Computed values

## wurtzite GaN (#186), (N_i + Sc_Ga) complex, charge state -1
r2SCAN results
remark: such values missed their lab check
initial-state N 1s binding-energy shift from the perfect crystal (one atom 3.2 Å from the defect's centre, the higher in value of 2 sorts there): -0.48 eV
initial-state N 1s binding-energy shift from the perfect crystal (one atom 3.3 Å from the defect's centre): -0.42 eV
initial-state N 1s binding-energy shift from the perfect crystal (one atom 4.1 Å from the defect's centre): -0.23 eV

## wurtzite AlN, (Sc_Al + O_N) complex, charge state +1
r2SCAN results
remark: such values missed their lab check
initial-state N 1s binding-energy shift from the perfect crystal (mean over 2 atoms 2.6 Å from the defect's centre, the lower in value of 2 sorts there): 0.32 eV
initial-state N 1s binding-energy shift from the perfect crystal (one atom 2.6 Å from the defect's centre, the higher in value of 2 sorts there): 0.45 eV
initial-state N 1s binding-energy shift from the perfect crystal (one atom 2.8 Å from the defect's centre): 0.96 eV
initial-state N 1s binding-energy shift from the perfect crystal (mean over 4 atoms 3.2 Å from the defect's centre): 0.67 eV
initial-state N 1s binding-energy shift from the perfect crystal (mean over 2 atoms 3.5 Å from the defect's centre): 0.57 eV
initial-state N 1s binding-energy shift from the perfect crystal (mean over 2 atoms 3.8 Å from the defect's centre): 0.51 eV